DFT results

With r2SCAN meta-GGA, we obtain for Na6Al2AsP3 [Cm] (remark: doubtful) a CBM effective mass of 0.49 m0.